Relaxed structures from a DFT study of Ti on Y's site in Y2O3 (Ia-3)

They can include metastable forms and reference structures, such as a clean host or a free molecule. Learned potentials proposed many of the starting structures, and made any amorphous part.

A periodic cell (O96TiY63, charge -1, net moment 2 μB), relaxed in HSE06:
160
Lattice="0 -10.6089 -10.6089 -10.6089 10.6089 0 10.6089 0 -10.6089" pbc="T T T"
O 6.796 -6.69 -20.173
O 9.559 -9.127 -19.833
O 1.381 -1.047 -19.731
Y 7.608 -5.31 -18.569
Y -2.279 -0.004 -18.6
Y 5.298 -2.646 -18.221
Y 0.002 2.626 -18.244
O 9.231 -6.353 -17.409
O 3.922 -4.26 -17.407
O 1.384 1.045 -17.387
O 6.348 -6.797 -17.295
O 1.043 -3.812 -17.299
O -1.035 -1.489 -17.286
O 6.79 -3.925 -16.961
O 3.809 -1.378 -16.962
O -1.482 1.381 -16.951
Y 7.962 -7.611 -15.919
Y 5.303 -5.305 -15.915
Y 2.648 -3 -15.92
Y -2.649 -2.297 -15.92
Y -0.002 0.002 -15.916
Y 2.653 2.305 -15.915
O 3.812 -6.686 -14.87
O -1.49 -3.924 -14.868
O 9.113 -3.926 -14.871
O 1.49 -1.382 -14.865
O -3.813 1.38 -14.869
O 4.256 -3.818 -14.535
O -4.26 -1.489 -14.531
O 6.347 -1.496 -14.536
O 1.047 1.49 -14.526
O -1.043 3.813 -14.533
O 3.922 -9.563 -14.424
O 6.683 -6.351 -14.427
O 1.38 -4.26 -14.423
O -1.381 -1.044 -14.419
O 3.925 1.043 -14.421
Y 5.299 -7.959 -13.61
Y -0.001 -2.653 -13.612
Y -2.295 -5.314 -13.257
Y 2.997 -5.31 -13.256
Y -3.003 -0.001 -13.262
Y 2.303 0 -13.262
Y -2.305 5.307 -13.262
Y 7.635 -0.003 -13.236
Y -0.002 -7.997 -12.877
Y 5.306 -2.653 -12.914
Y -5.311 -2.65 -12.905
Y 0 2.653 -12.912
O 1.381 -6.342 -12.089
O -3.922 -4.261 -12.098
O 6.682 -4.261 -12.104
O -6.676 -1.035 -12.099
O 3.917 -1.047 -12.099
O -1.38 1.042 -12.099
O 1.381 4.256 -12.1
O 4.257 -6.8 -11.988
O -1.042 -3.813 -11.989
O 1.041 -1.49 -11.988
O -4.256 1.491 -11.991
O 6.346 1.481 -11.989
O 4.26 3.814 -11.988
O -1.046 6.781 -11.993
O 1.494 -9.226 -11.672
O 3.812 -3.924 -11.652
O -3.811 -1.381 -11.651
O 6.778 -1.384 -11.655
O 1.489 1.38 -11.65
O -1.491 3.918 -11.656
O -1.488 -6.681 -11.641
Y 2.628 -7.637 -10.609
Y 0.003 -5.308 -10.609
Y 5.304 -5.304 -10.609
Y -2.652 -3.004 -10.61
Y -7.996 -2.269 -10.615
Y 2.653 -2.303 -10.608
Y -5.307 -0.001 -10.606
Y 0 0 -10.609
Y 5.307 0.001 -10.612
Y -2.653 2.303 -10.609
Y 7.996 2.269 -10.603
Y 2.652 3.004 -10.608
Y -0.003 5.308 -10.609
Y -2.628 7.637 -10.609
O 1.491 -3.918 -9.562
O -1.489 -1.38 -9.568
O -6.778 1.384 -9.563
O 3.81 1.381 -9.567
O -3.812 3.924 -9.566
O 1.488 6.681 -9.577
O -1.494 9.226 -9.546
O 1.046 -6.781 -9.225
O -4.26 -3.814 -9.229
O -6.346 -1.481 -9.229
O 4.256 -1.491 -9.227
O -1.041 1.49 -9.229
O 1.042 3.813 -9.228
O -4.257 6.8 -9.23
O -1.381 -4.256 -9.118
O 1.38 -1.042 -9.119
O -3.917 1.047 -9.119
O 6.676 1.035 -9.119
O -6.682 4.261 -9.114
O 3.922 4.261 -9.12
O -1.381 6.342 -9.129
Y 0 -2.653 -8.306
Y 5.311 2.65 -8.313
Y -5.306 2.653 -8.304
Y 0.002 7.997 -8.341
Y 2.305 -5.307 -7.956
Y -7.635 0.003 -7.982
Y -2.303 0 -7.956
Y 3.003 0.001 -7.956
Y -2.997 5.311 -7.962
Y 2.295 5.314 -7.961
Y 0.001 2.653 -7.606
Y -5.299 7.959 -7.608
O -3.925 -1.043 -6.797
O 1.381 1.044 -6.799
O -1.38 4.26 -6.794
O -6.683 6.351 -6.791
O -3.922 9.563 -6.794
O 1.043 -3.813 -6.684
O -1.047 -1.49 -6.692
O -6.347 1.496 -6.682
O 4.26 1.489 -6.687
O -4.257 3.818 -6.683
O -1.491 1.382 -6.353
O 3.813 -1.38 -6.349
O -9.113 3.926 -6.347
O 1.49 3.924 -6.35
O -3.812 6.686 -6.348
Y 0 -5.304 -5.304
Y -2.653 -2.305 -5.303
Y -5.305 0 -5.304
Y 0.002 -0.002 -5.302
Y 5.304 0 -5.304
Y 2.649 2.298 -5.298
Y -2.648 3 -5.298
Y -5.303 5.305 -5.303
Y 0 5.305 -5.304
Y -7.962 7.611 -5.298
O 1.482 -1.381 -4.267
O -3.809 1.378 -4.256
O -6.79 3.925 -4.256
O 1.035 1.489 -3.932
O -1.043 3.812 -3.919
O -6.348 6.797 -3.923
O -1.384 -1.045 -3.831
O -3.922 4.26 -3.811
O -9.231 6.353 -3.809
Y -0.002 -2.626 -2.974
Y -5.298 2.646 -2.997
Y 2.279 0.004 -2.618
Y -7.608 5.31 -2.648
O -1.381 1.047 -1.487
O -9.559 9.127 -1.385
O -6.796 6.69 -1.045
Ti 0 0 0
Y -5.305 5.305 0

A periodic cell (O96TiY63, charge +1), relaxed in HSE06:
160
Lattice="0 -10.6089 -10.6089 -10.6089 10.6089 0 10.6089 0 -10.6089" pbc="T T T"
O 6.818 -6.706 -20.178
O 9.768 -9.279 -19.939
O 1.279 -0.84 -19.888
Y 7.611 -5.304 -18.568
Y -2.25 -0.022 -18.601
Y 5.289 -2.65 -18.224
Y 0.037 2.639 -18.229
O 9.239 -6.362 -17.42
O 3.921 -4.254 -17.4
O 1.387 1.039 -17.39
O 6.354 -6.791 -17.297
O 1.039 -3.791 -17.315
O -1.039 -1.491 -17.35
O 6.788 -3.921 -16.964
O 3.798 -1.37 -16.971
O -1.491 1.375 -17.027
Y 7.958 -7.615 -15.929
Y 5.304 -5.305 -15.913
Y 2.649 -2.998 -15.914
Y -2.654 -2.305 -15.927
Y 0.003 -0.002 -15.914
Y 2.659 2.304 -15.902
O 3.818 -6.688 -14.863
O -1.497 -3.931 -14.871
O 9.119 -3.915 -14.864
O 1.48 -1.38 -14.872
O -3.811 1.376 -14.873
O 4.253 -3.821 -14.53
O -4.263 -1.496 -14.54
O 6.353 -1.489 -14.523
O 1.039 1.485 -14.534
O -1.045 3.809 -14.54
O 3.903 -9.57 -14.4
O 6.688 -6.355 -14.43
O 1.376 -4.264 -14.42
O -1.384 -1.046 -14.446
O 3.931 1.045 -14.418
Y 5.304 -7.96 -13.607
Y -0.005 -2.656 -13.612
Y -2.305 -5.318 -13.263
Y 2.993 -5.32 -13.259
Y -3.003 -0.005 -13.265
Y 2.301 -0.001 -13.259
Y -2.304 5.293 -13.268
Y 7.62 -0.037 -13.248
Y -0.022 -7.992 -12.859
Y -5.318 -2.654 -12.914
Y 5.293 -2.66 -12.913
Y 0.001 2.65 -12.91
O 1.375 -6.418 -12.1
O -3.931 -4.263 -12.105
O 6.695 -4.255 -12.098
O -6.741 -1.039 -12.099
O 3.926 -1.039 -12.094
O -1.382 1.041 -12.102
O 1.38 4.263 -12.089
O 4.247 -6.811 -11.979
O -1.046 -3.837 -11.993
O 1.042 -1.493 -11.991
O -4.264 1.48 -11.989
O 6.418 1.491 -11.984
O 4.264 3.811 -11.985
O -1.039 6.781 -11.996
O 3.809 -3.931 -11.654
O -3.837 -1.384 -11.655
O 1.493 1.382 -11.65
O -1.491 -6.741 -11.648
O 6.781 -1.387 -11.648
O -1.485 3.926 -11.647
O 1.33 -9.33 -11.45
Y 2.639 -7.62 -10.572
Y -0.002 -5.305 -10.606
Y 5.304 -5.305 -10.609
Y -2.657 -3.003 -10.614
Y -7.992 -2.25 -10.63
Y 2.65 -2.301 -10.608
Y -5.305 0.003 -10.61
Y 0 0 -10.609
Y 5.305 -0.003 -10.607
Y -2.651 2.301 -10.61
Y 7.992 2.25 -10.587
Y 2.656 3.003 -10.604
Y 0.002 5.305 -10.612
Y -2.639 7.62 -10.646
O -1.33 9.33 -9.769
O 1.485 -3.926 -9.57
O -1.493 -1.382 -9.567
O -6.781 1.387 -9.57
O 3.837 1.384 -9.563
O -3.81 3.931 -9.564
O 1.491 6.741 -9.57
O 1.039 -6.781 -9.222
O -4.264 -3.811 -9.233
O -6.418 -1.491 -9.234
O 4.264 -1.48 -9.228
O -1.042 1.493 -9.227
O 1.046 3.837 -9.225
O -4.247 6.811 -9.239
O -1.38 -4.263 -9.129
O 1.382 -1.041 -9.116
O -3.926 1.039 -9.124
O 6.741 1.039 -9.118
O -6.695 4.255 -9.119
O 3.931 4.262 -9.112
O -1.375 6.418 -9.118
Y 0.022 7.992 -8.359
Y -0.001 -2.651 -8.308
Y -5.293 2.659 -8.305
Y 5.318 2.654 -8.304
Y -7.62 0.037 -7.97
Y -2.301 0.001 -7.958
Y 3.003 0.005 -7.952
Y -2.994 5.32 -7.958
Y 2.305 5.318 -7.955
Y 2.304 -5.293 -7.949
Y 0.004 2.656 -7.606
Y -5.304 7.96 -7.611
O -3.931 -1.045 -6.799
O 1.384 1.046 -6.772
O -1.376 4.264 -6.798
O -6.688 6.355 -6.788
O -3.903 9.57 -6.818
O 1.045 -3.81 -6.678
O -1.039 -1.485 -6.683
O -6.354 1.489 -6.694
O 4.263 1.496 -6.678
O -4.254 3.821 -6.688
O -9.12 3.914 -6.353
O -3.818 6.688 -6.355
O 3.811 -1.376 -6.345
O -1.48 1.38 -6.346
O 1.496 3.931 -6.346
Y 0 -5.305 -5.304
Y -2.659 -2.304 -5.316
Y -5.304 0 -5.304
Y -0.003 0.002 -5.304
Y 5.304 0 -5.304
Y 2.654 2.305 -5.291
Y -2.649 2.998 -5.304
Y -5.305 5.305 -5.304
Y 0 5.305 -5.304
Y -7.959 7.615 -5.289
O -6.788 3.921 -4.253
O 1.491 -1.375 -4.191
O -3.798 1.37 -4.247
O 1.039 1.491 -3.868
O -1.039 3.791 -3.903
O -6.355 6.791 -3.921
O -1.387 -1.039 -3.828
O -3.921 4.254 -3.818
O -9.239 6.362 -3.798
Y -0.037 -2.639 -2.989
Y -5.289 2.651 -2.993
Y 2.25 0.022 -2.617
Y -7.611 5.305 -2.649
O -1.279 0.84 -1.33
O -9.769 9.279 -1.278
O -6.818 6.706 -1.039
Ti 0 0 0
Y -5.305 5.304 0

A periodic cell (O96TiY63, charge +2, net moment 1 μB), relaxed in HSE06:
160
Lattice="0 -10.6089 -10.6089 -10.6089 10.6089 0 10.6089 0 -10.6089" pbc="T T T"
O 6.78 -6.717 -20.164
O 9.453 -9.177 -19.808
O 1.351 -1.044 -19.747
Ti 8.176 -10.467 -18.685
Y 7.61 -5.308 -18.566
Y -0.011 2.62 -18.257
Y 5.305 -2.651 -18.218
O 9.216 -6.444 -17.409
O 3.908 -4.252 -17.395
O 1.343 1.035 -17.391
O 6.337 -6.79 -17.285
O 1.015 -3.775 -17.304
O -1.647 1.108 -17.204
O -0.828 -1.753 -17.124
O 6.797 -3.93 -16.961
O 3.811 -1.375 -16.955
Y 5.332 -10.552 -15.917
Y 7.918 -7.615 -15.919
Y 5.296 -5.291 -15.911
Y 2.654 -2.986 -15.91
Y -2.684 -2.327 -15.854
Y 0.028 0.034 -15.851
Y 2.659 2.311 -15.919
Y 0.005 5.287 -15.921
O 3.819 -6.682 -14.862
O -1.506 -3.912 -14.859
O 9.125 -3.938 -14.872
O 1.471 -1.355 -14.875
O -3.787 1.385 -14.864
O -4.274 -1.48 -14.572
O -1.058 3.776 -14.554
O 4.257 -3.803 -14.53
O 6.355 -1.487 -14.523
O 1.032 1.492 -14.532
O 3.95 -9.575 -14.443
O 6.698 -6.357 -14.443
O 1.374 -4.244 -14.429
O -1.387 -1.033 -14.426
O 3.921 1.05 -14.419
Y 5.305 -7.949 -13.6
Y 0 -2.65 -13.595
Y -2.314 -5.305 -13.257
Y 2.992 -5.302 -13.262
Y 7.619 0 -13.271
Y -2.3 5.304 -13.268
Y -2.999 0.006 -13.238
Y 2.318 0.005 -13.245
Y 0.003 -7.95 -12.923
Y -5.315 -2.651 -12.918
Y 5.31 -2.661 -12.919
Y -0.006 2.653 -12.902
O 1.378 -6.356 -12.102
O -3.93 -4.259 -12.099
O 6.699 -4.252 -12.079
O -6.696 -1.043 -12.102
O 3.949 -1.04 -12.088
O -1.376 1.04 -12.092
O 1.381 4.258 -12.1
O 4.257 -6.798 -11.993
O -1.047 -3.818 -11.986
O 1.063 -1.494 -11.988
O -4.26 1.49 -11.987
O 4.257 3.818 -11.987
O -1.056 6.822 -11.975
O 6.349 1.489 -11.949
O -1.496 -6.692 -11.653
O 3.822 -3.926 -11.658
O -3.822 -1.385 -11.664
O -1.488 3.928 -11.661
O 1.46 -9.239 -11.622
O 6.832 -1.374 -11.632
O 1.502 1.378 -11.65
Y 0.005 -10.569 -10.599
Y 2.655 -7.613 -10.608
Y 0 -5.302 -10.61
Y -2.654 -3 -10.605
Y -7.951 -2.295 -10.625
Y 2.653 -2.319 -10.601
Y -5.306 0.001 -10.603
Y 0.006 -0.004 -10.597
Y 5.299 -0.032 -10.628
Y -2.651 2.302 -10.6
Y 7.964 2.327 -10.636
Y 2.658 2.997 -10.613
Y -5.315 5.288 -10.608
Y 0 5.294 -10.627
Y -2.695 7.597 -10.599
O 1.491 -3.94 -9.567
O -1.484 -1.385 -9.564
O -6.802 1.373 -9.562
O 3.877 1.38 -9.56
O -3.811 3.925 -9.56
O 1.497 6.679 -9.574
O 1.014 -6.837 -9.235
O -4.259 -3.828 -9.225
O -6.365 -1.491 -9.226
O 4.281 -1.491 -9.231
O -1.039 1.488 -9.226
O 1.049 3.818 -9.232
O -4.265 6.779 -9.235
O -1.668 9.393 -9.167
O -1.38 -4.273 -9.109
O 1.399 -1.052 -9.111
O -3.925 1.043 -9.118
O -6.695 4.249 -9.124
O 3.924 4.258 -9.103
O -1.384 6.386 -9.145
O 6.803 0.963 -8.992
Y 0.045 7.909 -8.364
Y 0.002 -2.656 -8.301
Y -5.305 2.647 -8.303
Y 5.29 2.687 -8.288
Y 2.303 -5.312 -7.956
Y -7.615 -0.004 -7.954
Y -2.302 -0.001 -7.954
Y 3.02 0.001 -7.957
Y -2.997 5.299 -7.957
Y 2.31 5.296 -7.959
Y 0.002 2.652 -7.609
Y -5.273 7.955 -7.633
O -3.616 9.682 -6.949
O -3.924 -1.047 -6.79
O 1.399 1.049 -6.795
O -1.379 4.272 -6.8
O -6.671 6.369 -6.827
O 1.051 -3.827 -6.686
O -1.038 -1.49 -6.684
O -6.363 1.487 -6.687
O 4.275 1.502 -6.687
O -4.257 3.828 -6.689
O 3.921 -1.368 -6.361
O -9.134 3.903 -6.368
O -3.822 6.724 -6.353
O -1.483 1.385 -6.346
O 1.49 3.943 -6.345
Y -2.648 -2.306 -5.308
Y -5.302 0 -5.302
Y 0.004 0.002 -5.311
Y 2.652 2.314 -5.303
Y -2.654 3.001 -5.306
Y -5.31 5.304 -5.31
Y -0.01 5.305 -5.3
Y -7.94 7.616 -5.316
O 1.509 -1.379 -4.264
O -6.793 3.925 -4.268
O -3.814 1.385 -4.246
O 1.06 1.494 -3.916
O -1.046 3.824 -3.925
O -6.349 6.795 -3.935
O -1.374 -1.043 -3.818
O -3.928 4.265 -3.818
O -9.225 6.343 -3.832
Y 0 -2.654 -3.01
Y -5.306 2.656 -2.996
Y 2.301 -0.002 -2.657
Y -7.61 5.306 -2.66
O -1.378 1.043 -1.474
O -9.604 9.137 -1.366
O -6.795 6.691 -1.052
Y -5.308 5.311 -0.007

A periodic cell (O96TiY63, charge +1), relaxed in HSE06:
160
Lattice="0 -10.6089 -10.6089 -10.6089 10.6089 0 10.6089 0 -10.6089" pbc="T T T"
Y -0.008 0.007 -21.195
O 6.799 -6.732 -20.156
O 9.536 -9.204 -19.792
O 1.351 -1.052 -19.725
Y 7.61 -5.308 -18.564
Ti -2.341 -0.002 -18.565
Y -0.019 2.626 -18.252
Y 5.304 -2.652 -18.217
O 9.221 -6.403 -17.406
O 3.916 -4.253 -17.399
O 1.351 1.048 -17.405
O 6.339 -6.787 -17.285
O 1.021 -3.791 -17.289
O -1.073 -1.408 -17.338
O -1.684 1.229 -17.184
O 6.797 -3.927 -16.96
O 3.813 -1.376 -16.956
Y 5.334 -10.568 -15.925
Y 7.929 -7.62 -15.931
Y 5.299 -5.296 -15.911
Y 2.651 -2.995 -15.914
Y -2.618 -2.278 -15.941
Y -0.009 -0.011 -15.936
Y 2.647 2.308 -15.914
Y 0.003 5.291 -15.918
O 3.818 -6.686 -14.864
O -1.493 -3.909 -14.882
O 9.123 -3.933 -14.867
O 1.468 -1.368 -14.894
O -3.794 1.383 -14.864
O -4.25 -1.486 -14.59
O -1.055 3.786 -14.55
O 4.258 -3.81 -14.531
O 6.352 -1.488 -14.531
O 1.025 1.487 -14.544
O 3.946 -9.578 -14.439
O 6.693 -6.356 -14.436
O 1.379 -4.253 -14.421
O -1.377 -1.035 -14.442
O 3.922 1.047 -14.419
Y 5.308 -7.955 -13.604
Y -0.001 -2.65 -13.611
Y -2.304 -5.306 -13.261
Y 2.996 -5.306 -13.261
Y -2.994 -0.002 -13.257
Y 2.304 0.004 -13.264
Y 7.615 -0.001 -13.264
Y -2.303 5.303 -13.261
Y -0.001 -7.962 -12.911
Y -5.302 -2.654 -12.926
Y 5.308 -2.658 -12.917
Y 0.001 2.653 -12.909
O 1.379 -6.36 -12.1
O -3.925 -4.266 -12.098
O 6.693 -4.257 -12.085
O -6.687 -1.051 -12.102
O 3.946 -1.035 -12.082
O -1.376 1.039 -12.097
O 1.384 4.262 -12.088
O 4.258 -6.802 -11.991
O -1.046 -3.82 -11.993
O 1.056 -1.492 -11.997
O -4.257 1.484 -11.99
O 4.26 3.811 -11.982
O -1.055 6.819 -11.971
O 6.359 1.483 -11.931
O 3.818 -3.926 -11.657
O -3.815 -1.388 -11.67
O 6.816 -1.387 -11.657
O 1.503 1.378 -11.65
O -1.486 3.929 -11.654
O 1.468 -9.245 -11.627
O -1.493 -6.704 -11.639
Y 2.651 -7.617 -10.607
Y -0.001 -5.307 -10.612
Y -2.653 -3.005 -10.609
Y -7.962 -2.311 -10.607
Y 2.654 -2.31 -10.61
Y -5.305 -0.005 -10.609
Y 0.005 -0.003 -10.606
Y 5.334 -0.044 -10.596
Y -2.649 2.301 -10.607
Y 7.992 2.275 -10.58
Y 2.665 2.993 -10.601
Y -5.31 5.293 -10.611
Y 0.003 5.315 -10.604
Y 5.309 5.295 -10.608
Y -2.68 7.616 -10.59
O 1.491 -3.934 -9.568
O -1.485 -1.385 -9.567
O -6.796 1.372 -9.565
O 3.891 1.37 -9.556
O -3.812 3.923 -9.562
O 1.481 6.691 -9.553
O -1.685 9.377 -9.337
O 1.021 -6.822 -9.232
O -4.258 -3.83 -9.227
O -6.361 -1.491 -9.225
O 4.27 -1.5 -9.227
O -1.039 1.487 -9.227
O 1.051 3.817 -9.227
O -4.27 6.784 -9.237
O -1.38 -4.269 -9.115
O 1.395 -1.046 -9.117
O -3.923 1.041 -9.12
O -6.693 4.249 -9.122
O 3.937 4.243 -9.097
O -1.388 6.399 -9.115
O 6.871 0.908 -8.958
Y 0.003 -2.655 -8.305
Y -5.305 2.648 -8.304
Y 5.329 2.648 -8.284
Y -0.019 7.979 -8.269
Y 2.303 -5.311 -7.955
Y -7.615 -0.002 -7.956
Y -2.3 -0.002 -7.956
Y 3.018 -0.002 -7.956
Y -2.999 5.304 -7.957
Y 2.303 5.308 -7.957
Y 0.003 2.652 -7.607
Y -5.28 7.957 -7.628
O -3.738 9.697 -6.955
O -3.923 -1.045 -6.792
O 1.394 1.043 -6.796
O -1.38 4.265 -6.798
O -6.672 6.362 -6.815
O 1.051 -3.82 -6.686
O -1.039 -1.491 -6.685
O -6.361 1.488 -6.687
O 4.27 1.497 -6.685
O -4.258 3.827 -6.686
O 3.891 -1.374 -6.356
O -9.128 3.914 -6.359
O -3.81 6.728 -6.366
O -1.485 1.382 -6.345
O 1.491 3.931 -6.345
Y -2.649 -2.305 -5.306
Y -5.305 0.001 -5.303
Y 0.005 -0.001 -5.307
Y 2.654 2.307 -5.303
Y -2.653 3.001 -5.303
Y -5.3 5.31 -5.304
Y -0.001 5.303 -5.3
Y -7.944 7.612 -5.311
O 1.503 -1.382 -4.262
O -6.786 3.923 -4.26
O -3.814 1.385 -4.242
O 1.056 1.488 -3.916
O -1.046 3.817 -3.92
O -6.349 6.794 -3.93
O -1.376 -1.043 -3.815
O -3.925 4.262 -3.815
O -9.225 6.343 -3.824
Y 0.001 -2.657 -3.004
Y -5.302 2.65 -2.986
Y -7.607 5.303 -2.652
Y 2.304 -0.007 -2.649
O -1.377 1.031 -1.47
O -9.584 9.118 -1.368
O -6.786 6.682 -1.043

A periodic cell (O96TiY63, net moment 1 μB), relaxed in HSE06:
160
Lattice="0 -10.6089 -10.6089 -10.6089 10.6089 0 10.6089 0 -10.6089" pbc="T T T"
O 6.808 -6.696 -20.174
O 9.659 -9.212 -19.895
O 1.323 -0.949 -19.823
Y 7.61 -5.306 -18.569
Y -2.26 -0.016 -18.605
Y 5.295 -2.649 -18.223
Y 0.015 2.629 -18.241
O 9.235 -6.359 -17.416
O 3.924 -4.258 -17.403
O 1.383 1.04 -17.394
O 6.352 -6.793 -17.295
O 1.045 -3.802 -17.305
O -1.038 -1.491 -17.318
O 6.791 -3.922 -16.962
O 3.803 -1.375 -16.968
O -1.487 1.377 -16.992
Y 7.961 -7.613 -15.925
Y 5.306 -5.304 -15.913
Y 2.65 -3 -15.915
Y -2.652 -2.302 -15.925
Y -0.001 0 -15.916
Y 2.655 2.303 -15.912
O 3.816 -6.686 -14.867
O -1.492 -3.928 -14.871
O 9.119 -3.919 -14.866
O 1.485 -1.381 -14.87
O -3.811 1.378 -14.872
O 4.257 -3.818 -14.531
O -4.261 -1.493 -14.537
O 6.354 -1.49 -14.528
O 1.042 1.487 -14.532
O -1.043 3.812 -14.537
O 3.914 -9.565 -14.411
O 6.688 -6.352 -14.427
O 1.379 -4.263 -14.421
O -1.383 -1.045 -14.434
O 3.928 1.043 -14.421
Y 5.304 -7.96 -13.609
Y -0.003 -2.655 -13.613
Y -2.301 -5.316 -13.262
Y 2.996 -5.315 -13.258
Y -3.003 -0.004 -13.264
Y 2.302 -0.001 -13.262
Y -2.303 5.302 -13.264
Y 7.632 -0.015 -13.239
Y -0.015 -7.996 -12.87
Y -5.315 -2.653 -12.911
Y 5.303 -2.655 -12.913
Y 0.001 2.652 -12.911
O 1.378 -6.384 -12.098
O -3.926 -4.262 -12.102
O 6.691 -4.256 -12.1
O -6.708 -1.039 -12.101
O 3.923 -1.042 -12.097
O -1.381 1.041 -12.101
O 1.381 4.26 -12.094
O 4.251 -6.807 -11.984
O -1.044 -3.825 -11.993
O 1.042 -1.491 -11.991
O -4.26 1.484 -11.99
O 6.384 1.488 -11.987
O 4.263 3.811 -11.988
O -1.04 6.784 -11.992
O 3.813 -3.928 -11.653
O -3.823 -1.384 -11.654
O 6.785 -1.383 -11.65
O 1.492 1.381 -11.651
O -1.487 3.922 -11.651
O 1.397 -9.287 -11.56
O -1.49 -6.709 -11.648
Y 2.63 -7.632 -10.594
Y 0.001 -5.307 -10.611
Y 5.305 -5.305 -10.61
Y -2.654 -3.004 -10.613
Y -7.995 -2.261 -10.626
Y 2.653 -2.302 -10.609
Y -5.306 -0.002 -10.609
Y 0.001 0 -10.61
Y 5.307 0.001 -10.61
Y -2.652 2.301 -10.61
Y 7.996 2.26 -10.593
Y 2.655 3.003 -10.606
Y 0 5.306 -10.608
Y -2.629 7.631 -10.625
O -1.396 9.286 -9.659
O 1.488 -3.923 -9.568
O -1.49 -1.382 -9.568
O -6.783 1.382 -9.569
O 3.824 1.383 -9.565
O -3.811 3.927 -9.566
O 1.492 6.709 -9.571
O 1.042 -6.784 -9.227
O -4.262 -3.812 -9.232
O -6.383 -1.488 -9.232
O 4.261 -1.485 -9.229
O -1.041 1.491 -9.228
O 1.045 3.824 -9.226
O -4.25 6.806 -9.235
O -1.38 -4.261 -9.125
O 1.382 -1.042 -9.118
O -3.922 1.041 -9.122
O 6.709 1.038 -9.119
O -6.69 4.256 -9.12
O 3.928 4.261 -9.117
O -1.377 6.383 -9.121
Y 0 -2.653 -8.308
Y -5.302 2.654 -8.306
Y 5.316 2.652 -8.308
Y 0.016 7.995 -8.349
Y 2.304 -5.303 -7.955
Y -7.631 0.015 -7.98
Y -2.301 0 -7.957
Y 3.004 0.003 -7.955
Y -2.995 5.315 -7.961
Y 2.302 5.315 -7.957
Y 0.004 2.654 -7.606
Y -5.302 7.959 -7.61
O -3.927 -1.044 -6.798
O 1.384 1.044 -6.786
O -1.377 4.262 -6.798
O -6.687 6.352 -6.792
O -3.913 9.564 -6.808
O 1.044 -3.812 -6.682
O -1.041 -1.488 -6.687
O -6.353 1.49 -6.692
O 4.262 1.492 -6.683
O -4.256 3.818 -6.688
O -9.118 3.918 -6.354
O -3.815 6.685 -6.352
O 3.812 -1.378 -6.347
O -1.484 1.38 -6.349
O 1.493 3.927 -6.348
Y 0.001 -5.305 -5.305
Y -2.654 -2.304 -5.307
Y -5.304 0 -5.305
Y 0.002 -0.001 -5.303
Y 5.305 0 -5.305
Y 2.653 2.301 -5.294
Y -2.649 2.999 -5.304
Y -5.305 5.303 -5.306
Y 0.001 5.304 -5.305
Y -7.96 7.613 -5.295
O -3.801 1.374 -4.251
O -6.79 3.921 -4.257
O 1.489 -1.378 -4.227
O 1.039 1.491 -3.901
O -1.044 3.801 -3.914
O -6.351 6.793 -3.924
O -1.382 -1.041 -3.826
O -3.923 4.257 -3.816
O -9.234 6.358 -3.803
Y -0.014 -2.63 -2.978
Y -5.293 2.648 -2.996
Y -7.609 5.305 -2.65
Y 2.261 0.016 -2.614
O -1.322 0.949 -1.397
O -9.658 9.211 -1.324
O -6.807 6.695 -1.045
Ti 0.001 0 -0.001
Y -5.304 5.304 -0.001
